Calculated properties

Cd3BeS2Te2 (Pm) was studied in r2SCAN, where its volume equals 27 Å³ per atom.
Neutral antisite Tl on the Cs sublattice (Tl_Cs) in Cs₂TlMnCl₆ (Fm-3m) (supercell of 40 atoms) was studied in r2SCAN, where its density of states within about 0.4 eV of the Fermi level equals 0.165 states/eV per atom, its spin polarisation near the Fermi level equals 95.81 %, its net spin moment of the cell equals 16 μB and its largest spin moment on one atom equals 4.049 μB.
Within SOGGA, Ta₄GaB(110) surface (P4/mcc) (slab thickness = 8.5 Å) (remark: doubtful) is found to have a density of states within about 0.2 eV of the Fermi level of 0.724 states/eV per atom.
Within r2SCAN, a neutral vacancy on the Se sublattice (V_Se) in TiMo₃S₆Se₂ (Pmm2) (48-atom cell, chemical potentials of the pure elements) (remark: doubtful: it includes the strain energy of another functional's geometry) is found to have a formation energy of 2.7 eV.
Within PBEsol, Rh₄Co₆NiRu (P-1) is found to have a mean distance from Ru to its 12 nearest neighbours of 2.600 Å.
Within PBEsol, ZrTi₂Co₆P₆ (Fmmm) (remark: doubtful: it relaxed to a cell whose proportions differ from the given one's by over 8%) is found to have a net magnetic moment of 0.2 μB per atom.
Within EAM (force field), CoNiCuAl₂ (P3m1) is found to have a bulk modulus of 104 GPa.
Within HISS, the (100) surface of SrIr2Ge2 (I4/mmm) (8.4 Å film) (remark: doubtful) is found to have a work function of 4.1 eV.
The (110) surface of CoNi3Cu2 (P4mm) (7.0 Å film) was studied in HSE06 (remark: doubtful: the cells may be in different spin or electronic states, so their differences needn't come from the stated change), where its net magnetic moment equals 0.7 μB per atom.
Within HSE06, Ag₂CdGeSe₃Te(010) surface (Cm) (slab thickness = 12.6 Å) is found to have a calculated band gap of 1.6 eV.
Te-site Br (Br_Te) in ordered MoS₁.₅Te₀.₅ (P-3m1) (1/6 substitution) was studied in rev-vdW-DF2, where its calculated gap between filled and empty levels equals 0.000 eV.
Hf-site Ta (Ta_Hf) in ordered Hf₀.₂Zr₀.₈Zn (P4/mmm) (1/4 substitution) was studied in HSE06 (remark: doubtful: it includes the strain energy of another functional's geometry), where its substitution energy equals 0.9 eV.
Within r2SCAN, Fe₅Rh(100) surface (C2/m) (slab thickness = 4.3 Å) is found to have a density of states within about 0.2 eV of the Fermi level of 0.903 states/eV per atom, a spin polarisation near the Fermi level of -71.89 % and a largest spin moment on one atom of 3.266 μB.
Within r2SCAN, Mg-site Rh (Rh_Mg) in chalcopyrite MgSiP₂ (1/16 substitution) is found to have a substitution energy of 1.9 eV.
Within PET-OMAD-S (machine-learned potential), Pd4MgAl3 (Im-3m) is found to have a shear modulus (Hill average) of 49.96 GPa, a Young's modulus (Hill average) of 134.1 GPa, a highest zone-centre vibration of the computed cell of 318.1 cm⁻¹, an energy of mixing from PdAl and PdMg in the Pm-3m structure of -18.19 meV/atom, a Poisson's ratio (Hill average) of 0.342 and a longitudinal speed of sound in a polycrystal of 5.202 km/s.
La₂PdGe₂(010) surface (C2/m) (slab thickness = 6.6 Å) was studied in PBEsol, where its surface energy equals 1.3 J/m².
Within SG4, FrICl₂(10-10) surface (R-3m) (slab thickness = 10.9 Å) is found to have an ionization potential of 5.7 eV.
Fe₅Pt₃PdNi(110) surface (P4mm) (slab thickness = 3.8 Å) was studied in PBEsol, where its surface energy equals 2.4 J/m².
Within r2SCAN, neutral antisite Ge on the Cu sublattice (Ge_Cu) (12-fold site) in Ti₃Cu₄Ge₂ (P31m) (supercell of 27 atoms) is found to have a density of states within about 0.4 eV of the Fermi level of 0.554 states/eV per atom.
Cr4AlGeC2 (P-6m2) was studied in PBEsol, where its elastic constant C33 equals 380.3 GPa, its elastic constant C44 equals 107.8 GPa, its Poisson's ratio (Hill average) equals 0.268, its longitudinal speed of sound in a polycrystal equals 7.529 km/s, its transverse speed of sound in a polycrystal equals 4.239 km/s and its elastic Debye temperature equals 634.9 K.
Within PBEsol, TiV₂(110) surface (I4/mmm) (slab thickness = 6.4 Å) is found to have a surface energy of 2.4 J/m².
A neutral vacancy on the Ge sublattice (V_Ge) (site 4 of 6) in SnGe₆Se₃Te₄ (Cm) (supercell of 42 atoms) was studied in rVV10, where its mean outward shift of the defect site's first shell of neighbours equals 0.231 Å and its largest shift of a host atom equals 0.279 Å.
Within SevenNet-l3i5 (machine-learned potential), EuNiGe₃ (I4mm) is found to have a formation energy of -0.5 eV per atom.
Within HISS, Y₆AsSb₅(010) surface (C2/m) (slab thickness = 19.3 Å) is found to have a work function of 4.2 eV.